{"compound": "wurtzite AlN", "system": "substitutional B on the Al site neighboring substitutional B on the Al site, charge +1, spin 1/2, about C1 symmetry, nucleus: Al with 4 N at 1.85 to 1.96 Å, 1.96 Å from the atom with the most spin", "method": "r2SCAN on HSE06 geometries", "quadrupole coupling eQVzz/h of ²⁷Al [MHz]": 6.50, "net spin on the atom (in its Voronoi cell) [electrons]": -0.001}